Ba₅ZnCd₅ [Amm2, orthorhombic] (+1% (001) biaxial strain) was studied in PBEsol, where its electronic density of states near the Fermi level (within about 0.4 eV) equals 0.875 states/eV per atom, its E_strain equals 0.771 meV atom⁻¹ and its average of the two in-plane principal stresses (tension taken as positive) equals 0.409 GPa.
Within SevenNet-l3i5 (machine-learned potential), Co2RuNi2Al5 [P4mm] (-3% uniaxial strain along [001]) is found to have an E_strain of 4.974 meV atom⁻¹ and a tension-positive uniaxial stress of -4.500 GPa.
Within r2SCAN, AlB2-type CrB2 [P6/mmm] is found to have a net magnetic moment μ of 0.67 Bohr magnetons per atom.
Within WC, Ga4N2AsSb [P-4m2] is found to have an electronic density of states near the Fermi level (within about 0.2 eV) of 0.236 states/eV per atom.
Within LDA, CrSCl (chromium sulfide chloride) [P3m1, trigonal] (under an applied pressure of 6 GPa) is found to have a mean atomic volume of 16.1 Å³ per atom.
Within PBEsol, AgAuCu₃In [P3̄m1, trigonal] (P3̄m1 chemical order, 100% hetero-pairs) is found to have a bulk elastic modulus of 138 GPa.
Ti3Ga4 [Immm] was studied in vdW-DF2, where its electronic density of states near the Fermi level (within about 0.2 eV) equals 0.550 states/eV per atom.
MnFe₅PtCo [Amm2, orthorhombic] (under an applied pressure of 2.5 GPa) was studied in PBEsol+DMFT, where its max. long-lived d moment (PM state) equals 3.108 μB and its largest equal-time local magnetic moment of any d shell equals 3.378 μB.
Cu₂AuAl [P4/mmm, tetragonal] was studied in SOGGA, where its elastic stiffness constant C44 equals 91.83 GPa.
In₃AlGa₂N₃Sb₃ [P31m, trigonal] was studied in PET-MAD-S 1.6 (machine-learned potential) (remark: without LO-TO splitting), where its ω_max(Γ) equals 691 cm-1.
Within HISS, Ti₈NiCu₃ [P4/mmm, tetragonal] is found to have a theoretical bandgap energy of 0.00 eV.
Within MS-PBEl, Mg3HfTi2Pd6 [Cmmm] is found to have an electronic density of states near the Fermi level (within about 0.4 eV) of 0.707 states/eV per atom.